First-principles data

| formula | system | functional | remark | Cl 2p3/2 core-level binding energy relative to EF (calibrated against one experimental peak) [eV] |
|---|---|---|---|---|
| O-covered Mo(110) (0.50 ML, threefold sites, 2×1) | Cl atom (in Cl2Ti; bonded to Ti, and to Mo of the surface) of reacted TiCl4 (split into Cl2Ti (on Mo and O) and 2 × Cl (on Mo)), surface coverage 0.89 nm⁻² | RPBE ΔSCF on r2SCAN+rVV10 geometries | its lab check passed, but had no case like this; other products may be lower | 199.01 |